First-principles data

| Formula | Space group | System | Functional | Remark | Result |
|---|---|---|---|---|---|
| GdGe30LiSe8Te24 | Cm | - | r2SCAN+rVV10 | - | crystal density 5.92 g cm⁻³; energy of cohesion 3.43 eV per atom |
| GeLi2S4Sn | Cm | - | DFT (r2SCAN) | - | formation energy per atom -0.88 eV per atom |
| Cu2O13Ta2Ti3 | C2/c | - | r2SCAN+U | the crystal is unstable | reaction energy for O2 evolution 2.82 eV per molecule |
| MgAlAsTe | Pca21 | (010) surface | r2SCAN+rVV10 | - | valence band maximum below the vacuum level 5.45 eV |